ScVAsPO8 [Cm] / DFT-PBEsol / volume: 11.6 Å³/atom
ReCsF6 (11-20) surface [#148], 4.0 Å film / DFT-HSE06 / magnetic moment: 0.25 μB/atom